Simulation summary

With HSE06, we obtain for CaMnPH in P63mc (on the lattice of CaZnPH) (remark: doubtful) a calculated band gap of 0.26 eV.